Calculated properties

CaMnSn (P4/nmm), (100) surface, 4.4 Å film / PBEsol (remark: not the ground state) / density of states within about 0.2 eV of the Fermi energy 1.156 states/eV per atom / spin polarisation in the vicinity of the Fermi level -32.99 % / maximum local spin moment 3.564 μ_B
AlCu$_{3}$ (P4/mmm, No. 123), neutral Al$_{\mathrm{Cu}}$ defect (site 2 of 2), 32-atom cell / PBEsol / mean radial displacement of the defect's first coordination shell (positive outward) 0.021 Å / maximum atomic displacement in the host lattice 0.083 Å